Computed values

1. the reaction NiCp2* → Ni(Cp)* + (Cp)* on Ni/Si-terminated NiSi(111) precovered with 1.9 (Cp) per nm², 1.54 nm² cell: harmonic transition-state theory on RPBE//rev-vdW-DF2 (remark: any barrier to entering the layer is left out; DFT didn't follow the whole path; may be too fast, as any rise to the separated fragments isn't counted) log10 of the reaction probability per collision from the gas (300 °C, if the layer doesn't block it) -21.2
2. reaction Ru(cymene)(tmm)* → Ru(cymene)* + tmm* on Ru(0001) precovered with 10.1 H per nm², 1.59 nm² cell, cymene: p-cymene, tmm: trimethylenemethane: harmonic transition-state theory on r²SCAN+rVV10//rev-vdW-DF2 (remark: the same calculation in rev-vdW-DF2 missed its lab check on clean surfaces' barriers; the search may have missed a lower arrangement of the layer; the path may rise further; any barrier to entering the layer is left out; only an estimate, as no saddle converged; may be too fast, as any rise to the separated fragments isn't counted) log10 of the reaction probability per collision from the gas (300 °C, if the layer doesn't block it) 0.0
3. reaction C2H2* → 2 CH* on Ir(111) precovered with 7.8 CH per nm², slab area 1.03 × 10⁻¹⁴ cm² per cell: harmonic transition-state theory on optB88-vdW//rev-vdW-DF2 (remark: the same calculation in rev-vdW-DF2 missed its lab check on clean surfaces' barriers; the barrier may be too high, as the path starts above the reactants' lowest state; any barrier to entering the layer is left out) log10 of the reaction probability per collision from the gas (300 °C, if the layer doesn't block it) 0.0
4. reaction Cu(hfac)2* → Cu(hfac)* + hfac* on Al-terminated θ-CuAl2(001) precovered with 2.7 CH3 per nm², 1.83 nm² cell, hfac: hexafluoroacetylacetonate: harmonic transition-state theory on RPBE//rev-vdW-DF2 (remark: the saddle has no imaginary mode on a rigid slab; the surface itself rearranges; may be too fast, as any rise to the separated fragments isn't counted) log10 of the reaction probability per collision from the gas (300 °C, if the layer doesn't block it) 0.0
5. the reaction MoO2Cl2* → MoO2Cl* + Cl* on Si-terminated tetragonal MoSi2(112) precovered with 8.1 Cl per nm², 1.24 nm² cell: harmonic transition-state theory on optB88-vdW//rev-vdW-DF2 (remark: the same calculation in rev-vdW-DF2 missed its lab check on clean surfaces' barriers; the layer has a lower arrangement that the search missed; the surface itself rearranges; the layer rearranges into a higher form than its reference, and a lower one may exist; may include a further rebuilding of the surface; no saddle was found on the path; may be too fast, as any rise to the separated fragments isn't counted) log10 of the reaction probability per collision from the gas (300 °C, if the layer doesn't block it) -0.4
6. elementary step MoOCl4* → MoCl4* + O* on O-covered Mo(110) with 10.7 preadsorbed O atoms per nm², slab area 1.12 × 10⁻¹⁴ cm² per cell: harmonic transition-state theory on rev-vdW-DF2 (remark: this method missed its lab check on clean surfaces' barriers; the layer has a lower arrangement that the search missed; the barrier may be far too high, as the path may not begin at the reactant's lowest pose; the layer rearranges into a higher form than its reference, and a lower one may exist; may be too fast, as any rise to the separated fragments isn't counted) log10 of the reaction probability per collision from the gas (300 °C, if the layer doesn't block it) 0.0
7. reaction Rh(acac)(cod)* → Rh(cyclo[CH2CH2CHCHCH2CHCHCH])(acac)* + H* on Rh(111) precovered with 5.1 H per nm², 1.57 nm² cell, acac: acetylacetonate, cod: 1,5-cyclooctadiene: harmonic transition-state theory on optB88-vdW//rev-vdW-DF2 (remark: the same calculation in rev-vdW-DF2 missed its lab check on clean surfaces' barriers; any barrier to entering the layer is left out; may be too fast, as any rise to the separated fragments isn't counted) log10 of the reaction probability per collision from the gas (300 °C, if the layer doesn't block it) 0.0
8. dissociation step *SiF3N(CH3)2 → *N(CH3)2 + *SiF3 on the (100) facet of CoSi terminated by both Co and Si: harmonic transition-state theory on RPBE//rev-vdW-DF2 (remark: the saddle is mainly another motion than the bond's breaking) log10 of the reaction probability per collision from the gas (300 °C) -14.4
9. reaction Si3H8* → SiH3SiHSiH3* + H* on Ru/Si-terminated CsCl-type RuSi(110) precovered with 1.2 dmbd per nm², 1.7 nm² cell, dmbd: 2,3-dimethylbutadiene: harmonic transition-state theory on rev-vdW-DF2 (remark: this method missed its lab check on clean surfaces' barriers; the surface itself rearranges) log10 of the reaction probability per collision from the gas (300 °C, if the layer doesn't block it) 0.0
10. the reaction Ru(tmm)(CO)3* → Ru(CH2C(CH)CH2)(CO)3* + H* on Al-terminated RuAl(100) precovered with 1.9 tmm per nm², 1.61 nm² cell, tmm: trimethylenemethane: harmonic transition-state theory on optB88-vdW//rev-vdW-DF2 (remark: the same calculation in rev-vdW-DF2 missed its lab check on clean surfaces' barriers; any barrier to entering the layer is left out; may be too fast, as any rise to the separated fragments isn't counted) log10 of the reaction probability per collision from the gas (300 °C, if the layer doesn't block it) -0.1
11. reaction Al(CH3CH(CH2)CH3)3* → Al(CH3CH(CH2)CH3)2* + CH3CH(CH2)CH3* on Al/Ni-terminated NiAl(110) precovered with 1.8 (Cp) per nm², slab area 1.64 × 10⁻¹⁴ cm² per cell: harmonic transition-state theory on rev-vdW-DF2 (remark: this method missed its lab check on clean surfaces' barriers; the saddle has no imaginary mode on a rigid slab; getting through the layer probably has a higher barrier; may be too fast, as any rise to the separated fragments isn't counted) log10 of the reaction probability per collision from the gas (300 °C, if the layer doesn't block it) -1.3
12. splitting of chemisorbed SiFI3 into adsorbed SiFI2 and an iodine adatom on Si-terminated TaSi2(10-12): harmonic transition-state theory on RPBE//rev-vdW-DF2 log10 of the reaction probability per collision from the gas (300 °C) -10.4